MgPt₄Al₃ (space group Pmma); DFT (r2SCAN); unscreened free-carrier plasma energy ħω_p: 6.05 eV; lowest unscreened intraband plasma energy over electric-field directions: 4.85 eV; lowest plasmon energy: 19.36 eV; plasmonic FOM (−Re ε/Im ε) at 633 nm: 0.74; total solar absorptance of an opaque surface: 33 %; VLT (10 nm film): 34 %
C₃H₅N₂NaO₄S (space group P2₁/c); r²SCAN+rVV10; elastic stiffness constant C11: 74.5 GPa; elastic stiffness constant C12: 18.8 GPa; elastic stiffness constant C13: 13.2 GPa; elastic stiffness constant C22: 27.6 GPa; elastic stiffness constant C23: 19.1 GPa; elastic stiffness constant C33: 33.7 GPa
Ru₄Al₃P (space group Pmmm); DFT (r2SCAN); average Bader volume of Ru: 19.2 Å³; average Bader volume of Al: 4.9 Å³; average Bader volume of P: 12.1 Å³
Pb₂CoWO₆ (space group C2/m); r²SCAN+U; ∂Eg/∂p: -23.1 meV/GPa; calculated band gap volume deformation potential: 3.44 eV; calculated slope of the minimum direct gap vs. ln(V/V0): 3.35 eV; logarithmic derivative of the magnetic moment with respect to volume: 0.00; bulk modulus −V(∂P/∂V): 149 GPa
Mg₃FeO₆ (space group R3̄); r²SCAN+U; electronic DOS at the Fermi energy: 0.56 per eV per atom
La₈RuZn₂ (space group C2/m); DFT (r2SCAN); minimum La–Ru interatomic distance: 2.70 Å; minimum La–Zn interatomic distance: 3.10 Å
Tl₃Ba₂PaS₆ (space group C2/m); r²SCAN+rVV10; elastic stiffness constant C44: 17.5 GPa; elastic stiffness constant C55: 22.5 GPa; elastic stiffness constant C66: 18.0 GPa; elastic stiffness constant C15: -6.3 GPa; elastic stiffness constant C25: 7.0 GPa; elastic stiffness constant C35: 1.0 GPa
CoMo₂S₄ (space group C2/c); DFT (r2SCAN); number of 3d electrons per cobalt atom in filled states: 7.6; occupied Co 3d band center relative to the valence band maximum: -2.70 eV; number of 4d electrons per molybdenum atom in filled states: 5.2; occupied Mo 4d band center relative to the valence band maximum: -3.23 eV; number of 3p electrons per sulfur atom in filled states: 4.5; occupied S 3p band center relative to the valence band maximum: -4.43 eV